According to r²SCAN+rVV10, tin bismuth phosphide (SnBiP) [No. 12] has a real part of the dielectric function at 633 nm of -15 and an imaginary part of the dielectric constant at a wavelength of 633 nm of 23.
At the r2SCAN level, Pd6AgAs [C2/m] shows an occupation n_4p per As atom of 3.3 and a DOS-weighted average of E − E_F over occupied As 4p states of -5.13 eV.